{"formula": "CoAl3O6", "sg": "R32", "xc": "r2SCAN+U", "incompressibility [GPa]": 261}
{"formula": "Au2Ga2SiO4", "sg": "P3", "xc": "DFT-r2SCAN", "total magnetic moment per atom [μB/atom]": 0.00}
{"formula": "Ti2NbB6", "sg": "P6/mmm", "xc": "DFT-r2SCAN", "formation enthalpy [eV atom⁻¹]": -1.00}
{"formula": "LaAsTe", "sg": "Pnma", "xc": "r2SCAN+rVV10", "calculated direct gap E_g^dir [eV]": 0.26}
{"formula": "FeNi (100) surface", "sg": "Pmma", "xc": "DFT-r2SCAN", "surface energy γ [J/m2]": 2.18}
{"formula": "Ti3CoN", "sg": "Pm-3m", "xc": "DFT-r2SCAN", "max. atomic moment [Bohr magnetons]": 1.79, "J_s [T]": 0.00, "absolute spin polarisation at the Fermi level [%]": 0.00, "energy gain of the FM state over the most stable alternative spin configuration [meV per magnetic atom]": -17}
{"formula": "Sc2HfN", "sg": "R-3m", "xc": "DFT-r2SCAN", "calculated energy band gap [eV]": 0.00}
{"formula": "Cd3InCr8AsSe3S12", "sg": "Pm", "xc": "DFT-r2SCAN", "ρ [g/cm^3]": 4.60, "energy relative to competing phases [meV atom⁻¹]": 27, "cohesion energy [eV atom⁻¹]": 3.75}
{"formula": "TiCrIr2", "sg": "I4/mmm", "xc": "DFT-PBEsol", "max. atomic moment [Bohr magnetons]": 2.03, "J_s [T]": 0.00, "absolute spin polarisation at the Fermi level [%]": 0.00, "energy gain of the FM state over the most stable alternative spin configuration [meV per magnetic atom]": -82}
{"formula": "iron(III) titanate", "sg": "C2", "xc": "r2SCAN+U", "ρ [g/cm^3]": 4.73, "experiment": "Fe2TiO5 (pseudobrookite, Cmcm): density 4.406 g/cm³ (X-ray)"}
{"formula": "RbFe(CO3)2", "sg": "R-3", "xc": "r2SCAN+U", "volume per atom [Å³/atom]": 13.1}
{"formula": "SrRhAl", "sg": "P3m1", "xc": "DFT-r2SCAN", "formation enthalpy [eV atom⁻¹]": -0.77}
{"formula": "NaPbTe", "sg": "P-3m1", "xc": "HSE06 with spin-orbit coupling", "difference between the direct and fundamental band gaps (HSE06+SOC) [eV]": 0.30, "HSE06 band gap reduction due to spin-orbit coupling [eV]": -0.53, "HSE06 gap w/o SOC [eV]": 0.00}
{"formula": "LuFe2CrO6", "sg": "P1", "xc": "r2SCAN+U", "ρ [g/cm^3]": 6.82, "energy relative to competing phases [meV atom⁻¹]": 42}
{"formula": "CsBaBi", "sg": "F-43m", "xc": "r2SCAN+rVV10", "incompressibility [GPa]": 17}
{"formula": "SrYO2", "sg": "R-3m", "xc": "DFT-r2SCAN", "formation enthalpy [eV atom⁻¹]": -2.99}
{"formula": "Fe17O24", "sg": "Pm", "xc": "r2SCAN+U", "max. atomic moment [Bohr magnetons]": 3.95, "J_s [T]": 0.36, "energy gain of the FM state over the most stable alternative spin configuration [meV per magnetic atom]": -166}
{"formula": "V2AuGe", "sg": "P-1", "xc": "DFT-r2SCAN", "total magnetic moment per atom [μB/atom]": 0.00}
{"formula": "Y3MgSn2", "sg": "P-62m", "xc": "DFT-r2SCAN", "total magnetic moment per atom [μB/atom]": 0.49}
{"formula": "FeRhO3", "sg": "P63/mmc", "xc": "r2SCAN+U", "magnetisation with non-collinear order allowed [T]": 0.00, "resultant moment per magnetic site with spin orientations relaxed [Bohr magnetons]": 0.00}
{"formula": "MoSi3", "sg": "P42/mnm", "xc": "DFT-r2SCAN", "ρ [g/cm^3]": 4.35, "energy relative to competing phases [meV atom⁻¹]": 474, "cohesion energy [eV atom⁻¹]": 4.79, "N(E_F) [per eV per atom]": 0.40}
{"formula": "Zr2Zn2Sn", "sg": "I41/amd", "xc": "DFT-r2SCAN", "volume per atom [Å³/atom]": 19.3}
{"formula": "CuMgMnPtSe4", "sg": "P4/nmm", "xc": "r2SCAN+rVV10", "total magnetic moment per atom [μB/atom]": 0.00}
{"formula": "Ba6Ni3ScHfRuO18", "sg": "R3m", "xc": "r2SCAN+U", "energy gain of the FM state over the most stable alternative spin configuration [meV per magnetic atom]": -27}
{"formula": "CsSnAs", "sg": "P63mc", "xc": "DFT-r2SCAN", "volume per atom [Å³/atom]": 36.2}
{"formula": "BaMn2N2", "sg": "P21/m", "xc": "DFT-HSE06", "calculated energy band gap [eV]": 1.37}
{"formula": "Cd4SnAs4", "sg": "P-43m", "xc": "r2SCAN+rVV10", "volume per atom [Å³/atom]": 26.7}
{"formula": "cobaltous oxide", "sg": "Fm-3m", "xc": "r2SCAN linear response, Monte Carlo", "AFM transition temperature T_N from linear-response J_ij [K]": 338, "experiment": "CoO (rocksalt, Fm-3m): Néel temperature 291 K (bulk, approximate)"}
{"formula": "BaSb2", "sg": "P21/m", "xc": "HSE06 with spin-orbit coupling", "HSE06 band gap reduction due to spin-orbit coupling [eV]": 0.00, "HSE06 gap w/o SOC [eV]": 0.00}
{"formula": "BeMnSiO4(OH)", "sg": "P21/c", "xc": "DFT-r2SCAN", "rigidity modulus [GPa]": 71, "elastic modulus (E) [GPa]": 177}
{"formula": "Bi2CoSnO6", "sg": "Pc", "xc": "r2SCAN+U+rVV10", "volume per atom [Å³/atom]": 13.1}
{"formula": "CoNiSi4", "sg": "R-3m", "xc": "r2SCAN+DMFT at 600 K with a fixed double counting, paramagnetic", "energy gap from paramagnetic DMFT [eV]": 0.0, "m*/m_DFT from DMFT": 1.05, "DMFT electronic specific heat coefficient per formula unit [mJ/(mol K²)]": 2.3, "largest unscreened (instantaneous) local moment along one axis within DMFT [Bohr magnetons]": 1.24, "maximum single-axis long-lived local moment of the paramagnetic phase from DMFT [Bohr magnetons]": 0.04}